Calculated properties

| Formula | Symmetry | Case | Functional | δ(Gd) relative to the SmPd3 source [mm/s] | Gd quadrupole interaction eQV_zz [mm/s] | EFG Vzz (Gd) [×10²¹ V/m²] | EFG asymmetry parameter η at the Gd site |
|---|---|---|---|---|---|---|---|
| GdRu4Sn6 | I-42m, no. 121 | Mössbauer signal from 155Gd nuclei | DFT (r2SCAN) | 0.53 | 8.30 | 18.8 | 0.00 |